Calculated properties

- ordered SrInP0.5As0.5 in P-6m2: r2SCAN meta-GGA density 4.944 g/cm³, mean distance to the nearest neighbour 2.979 Å, lattice constant a 4.712 Å, lattice constant c 8.923 Å, mean distance from the In site to its 3 nearest neighbours 2.720 Å
- blue gold (AuIn2), +1.5% axial strain in the [110] direction: PBEsol+D3 (remark: without LO-TO splitting) highest zone-center phonon 132 cm⁻¹
- AgCNS in R3m: r2SCAN meta-GGA lattice constant a 4.249 Å, lattice constant c 17.42 Å, density 3.034 g/cm³, mean distance to the nearest neighbour 1.544 Å, shortest distance from S to its first shell of neighbours 1.655 Å, longest distance from S to its first shell of neighbours 1.655 Å; vs lab value: AgCNS (C2/c): density = 3.746 g/cm³
- WV3N4 in P3m1: DFT (PBEsol) elastic constant C33 529.9 GPa, elastic constant C44 36.40 GPa, Poisson's ratio (Hill average) 0.393, longitudinal speed of sound in a polycrystal 6.781 km/s, transverse speed of sound in a polycrystal 2.844 km/s, elastic Debye temperature 434.3 K
- TiMo3S5Se3 in P3m1: optPBE-vdW formation energy -0.8 eV per atom
- InGa4P5 in I-4m2: HSE06 hybrid DFT calculated band gap 2.2 eV
- SrCa2O3 in P-3m1, at 6 GPa: HSE06 hybrid DFT calculated smallest direct gap 5.226 eV
- Ba2Sr2AsSbI2 in P2/m, with the lattice vectors of Ba2Sr2AsSbBr2: DD-RSH-CAM calculated smallest direct gap 1.720 eV